Simulation summary

Calculations on NH2NH on CH2CHCH2-precovered Ir(211) (1.8 CH2CHCH2/nm²) (cell cross-section 1.09 nm^2) with rev-vdW-DF2 (remark: this method missed its lab check on clean surfaces) yield a formation energy ΔEf with respect to gaseous NH3 and H2 of 0.35 eV and an E_ads − E_ads(clean surface), positive if weaker of 0.30 eV. Calculations on SiHCl2 on EtCp-covered Co/Si-terminated CoSi(100) (1.9 EtCp per nm²) (cell cross-section 1.56 nm^2) with rev-vdW-DF2 (remark: this method missed its lab check on clean surfaces) yield a formation energy relative to HCl(g), SiH4(g) and H2(g) of -2.94 eV. Calculations on O interstitial near the Si(001) interface with HfO2 (0.6 Å into the Si from interface 2, the lower (001) face of Si against HfO2, bonded to 2 Si at charge 0, bonded to 1 Hf + 1 Si at charge -2, Fermi level at the VBM of Si, against O2 molecules) with HISS (remark: one site in one model; not checked against measurements) yield a defect formation energy in charge state 0 of -4.20 eV. Calculations on Cu(CH3N(CH3)CH2C(CH3)O)(dmap) adsorbed on Al/Cu-terminated θ-CuAl2(101) (dmap: 1-dimethylamino-2-propoxide) with rev-vdW-DF2 (remark: this method missed its lab check; a bond is so stretched that an adsorbate may be little more than its pieces) yield a formation energy relative to Cu(s), CH4(g), H2O(g), NH3(g) and H2(g) of 7.32 eV.